[B3LYP-D4/C-PCM] Ge-H bond oxidation by H2O2 in water (SiGe cluster model Ge(GeH3)(SiH3)2-H), etchant conc. 1 M, single-step oxidation, 3 added explicit H₂O (remark: this method missed its lab check; B3LYP-D4 and ωB97M-V disagree, so the saddle may be misplaced; ωB97M-V's barriers for Ge and SiGe are far above those from measured etch rates): ΔG at 25 °C from the lower to the upper of the two points defining the ωB97M-V barrier = 115.2 kJ mol⁻¹
[B3LYP-D4/C-PCM] aqueous oxidation of the Si-Sb bond of SiH2(OH)-SbH2 (a cluster model of antimony-doped silicon) by H2O2 with NH3, 1 mol dm⁻³ preassociated etchant, 3 further water molecules treated explicitly, oxidation in more than one elementary step (remark: this method missed its lab check): ΔG at 25 °C from the lower to the upper of the two points defining the ωB97M-V barrier = 57.7 kJ mol⁻¹
[B3LYP-D4/C-PCM] Hf–O bond cleavage by F⁻ in the hafnium silicate cluster model Hf(OSiH3)2(OH)-OSiH3 in aqueous solution, 3 added explicit waters, c(etchant) = 1 mol/L, via initial addition of the new group to the metal (remark: this method missed its lab check; the metal has fewer neighbors than in many solids, so may react far more easily than its film; the metal may hold too few waters; ωB97M-V's barriers on metals are below measured ones; forms with a further bridge, which can be much lower, were left out): ΔG at 25 °C from the lower to the upper of the two points defining the ωB97M-V barrier = 53.6 kJ mol⁻¹
[B3LYP-D4/C-PCM] breaking of the Si-Ge bond in a cluster model of SiGe, Si(GeH3)(OH)2-GeH3, on reaction with HF2⁻ in the aqueous phase, with 4 extra explicit water molecules and 1 M etchant, via an associative route (remark: this method missed its lab check; ωB97M-V's barriers for Ge and SiGe are far above those from measured etch rates): ΔG at 25 °C from the lower to the upper of the two points defining the ωB97M-V barrier = 51.8 kJ mol⁻¹
[B3LYP-D4/C-PCM] aqueous reaction of H3PO4 with Si(OH)3–NH2 (a molecular model of silicon nitride) to cleave the Si–N linkage, with 6 extra explicit water molecules and 1 M etchant, via an associative route (remark: this method missed its lab check; ωB97M-V's Si-N barriers are far below those from measured etch rates): ΔG at 25 °C from the lower to the upper of the two points defining the ωB97M-V barrier = 16.1 kJ mol⁻¹
[B3LYP-D4/C-PCM] aqueous cleavage of the Si-O bond of SiF-O at a corner of the cube Si8O12, whose other corners bear H (a cluster model of SiO2) by water (helped by H3PO4), with 3 extra explicit water molecules and 1 M etchant, via an associative route (remark: this method missed its lab check): ΔG at 25 °C from the lower to the upper of the two points defining the ωB97M-V barrier = 64.7 kJ mol⁻¹
[B3LYP-D4/C-PCM] Ge–O bond cleavage by F⁻ in the germanium silicate cluster model GeF3-OSi(OH)3 in aqueous solution, with 3 extra explicit water molecules and 1 M etchant, via an associative route (remark: this method missed its lab check): ΔG at 25 °C from the lower to the upper of the two points defining the ωB97M-V barrier = 40.1 kJ mol⁻¹
[B3LYP-D4/C-PCM] Ti-O bond breaking by H2O in the water-solvated Ti(OH)3-OTi(OH)3 cluster model of TiO2, microsolvated by 3 additional waters, hydrolysis in pure water (remark: this method missed its lab check; the metal has fewer neighbors than in many solids, so may react far more easily than its film; the metal may hold too few waters; ωB97M-V's barriers on metals are below measured ones; forms with a further bridge, which can be much lower, were left out): ΔG at 25 °C from the lower to the upper of the two points defining the ωB97M-V barrier = 33.8 kJ mol⁻¹
[B3LYP-D4/C-PCM] F⁻-induced cleavage of the Si-C bond of Si(OH)3-CH2F in water (cluster model of an as-deposited or plasma-treated low-k film), with 3 extra explicit water molecules and 1 M etchant, via an associative route (remark: this method missed its lab check): ΔG at 25 °C from the lower to the upper of the two points defining the ωB97M-V barrier = 150.8 kJ mol⁻¹
[B3LYP-D4/C-PCM] aqueous cleavage of the Si-O bond of Si(OH)-O at a corner of the cube Si8O12, whose other corners bear H (a cluster model of SiO2) by HF with H3O⁺, explicit solvation by 3 extra waters, 1 molar etchant in preassociated form, associative channel (remark: this method missed its lab check): ΔG at 25 °C from the lower to the upper of the two points defining the ωB97M-V barrier = 76.0 kJ mol⁻¹
[B3LYP-D4/C-PCM] In-N bond breaking by H2O in the water-solvated InCl2(H2O)-NHIn(OH)2(H2O) cluster model of InN, microsolvated by 3 additional waters, hydrolysis in pure water (remark: this method missed its lab check; the metal has fewer neighbors than in many solids, so may react far more easily than its film; the metal may hold too few waters; ωB97M-V's barriers on metals are below measured ones; forms with a further bridge, which can be much lower, were left out): ΔG at 25 °C from the lower to the upper of the two points defining the ωB97M-V barrier = 70.8 kJ mol⁻¹
[B3LYP-D4/C-PCM] oxidation of the SiGe model compound GeH2(SiH3)–H at the Ge–H bond with ClO⁻ in aqueous solution, etchant conc. 1 M, single-step oxidation, 3 added explicit H₂O (remark: this method missed its lab check; B3LYP-D4 and ωB97M-V disagree, so the saddle may be misplaced; only the oxidant's O transfer was searched, and its Cl transfer may be much faster; ωB97M-V's barriers for Ge and SiGe are far above those from measured etch rates): ΔG at 25 °C from the lower to the upper of the two points defining the ωB97M-V barrier = 93.6 kJ mol⁻¹